Computed values

At the r²SCAN+rVV10 level, an isolated slab with 5 metal-atom layers built from bulk ferroelectric Pca21 Hf0.5Zr0.5O2 in the (111) orientation (polar axis c, Hf and Zr in alternate planes, with 3 NH3 taken up on each face per 45 Å² cell) (remark: not checked against measurements; sensitive to the arrangement of H) shows an electron potential energy in vacuum outside the positive polar surface minus that outside the negative one of -1.34 eV and an IP − IP_bare (each from the bulk valence band edge and averaged over both faces) of -2.71 eV. At the HSE06 on r²SCAN+rVV10 geometries level, a free-standing (101) film of 8 cation layers cut from polar orthorhombic (Pca21) ZrO2 (polar axis c, with 1 × (O replaced by N on the positive face and H⁺ added on the negative face) per 37 Å² cell) (remark: not checked against measurements; sensitive to the arrangement of H) shows an electron potential energy in vacuum outside the positive polar surface minus that outside the negative one of 0.54 eV and an IP − IP_bare (each from the bulk valence band edge and averaged over both faces) of -0.57 eV. According to PBEsol on r²SCAN+rVV10 geometries, a free-standing (001) film of 8 cation layers cut from polar orthorhombic (Pca21) HfO2 (polar axis c, with 2 H2O taken up on each face and 1 × (H⁺ taken off on the positive face and H⁺ added on the negative face) per 26 Å² cell) (remark: not checked against measurements; sensitive to the arrangement of H) has an electron potential energy in vacuum outside the positive polar surface minus that outside the negative one of 0.82 eV.